r²SCAN predicts that tetragonal Sr$_{3}$BN$_{3}$ [P4/mmm] has an average frequency weighted by the Sr partial VDOS of 134 cm^-1, an average frequency weighted by the B partial VDOS of 754 cm^-1 and an average frequency weighted by the N partial VDOS of 424 cm^-1. r2SCAN+rVV10 gives monoclinic bismuth sulfide (BiS$_{2}$) [C2/m] an upper limit of the phonon spectrum of 494 cm^-1, a mean vibrational frequency of 174 cm^-1, an equivalent Debye temperature for the first phonon frequency moment of 333 K, a largest frequency gap in the phonon band structure of 175 cm^-1, a ZPE of 32.3 meV/atom and a c$_{v}$ at 298 K of 0.254 J/g·K. HSE gives orthorhombic ZnInON [Pca2$_{1}$] an ε$_{inf}$ of 5.35, an index of refraction of 2.31, a refractive index anisotropy (Δn) of 0.119, a sub-bandgap reflectance of 0.157 and an electronic dipole polarizability of 7.73 Å³ per formula unit. r2SCAN+SOC gives holes in VO(AsO4) [Pnma] a thermoelectric power (TEP) at 900 K with doping of 1e+18 per cubic centimetre of 816 μV/K, a thermoelectric power (TEP) at 900 K with doping of 1e+19 per cubic centimetre of 617 μV/K, a thermoelectric power (TEP) at 900 K with doping of 1e+20 per cubic centimetre of 419 μV/K and a thermoelectric power (TEP) at 900 K with doping of 1e+21 per cubic centimetre of 220 μV/K.